Simulation summary

PBEsol on HSE06 geometries gives a defect pair of a substitutional S atom and a substitutional Se atom in Si-I (charge +1, spin 1/2, about C3v symmetry, nucleus: Si with 3 Si at 2.33 to 2.35 Å and 1 Se at 2.41 Å, 4.77 Å from the atom with the most spin, mean of 3 alike) (remark: probably depends on the cell's size; sensitive to the k-mesh) a spin density integrated over the atom's Voronoi cell of 0.040 electrons.
r²SCAN on HSE06 geometries gives Si-site Mn in 3C-SiC (3C polytype, charge +1, spin 1, about Td symmetry, nucleus: Si with 4 C at 1.88 to 1.89 Å, 4.36 Å from the atom with the most spin, mean of 6 alike) (remark: may be spin-contaminated) a spin density integrated over the atom's Voronoi cell of 0.000 electrons.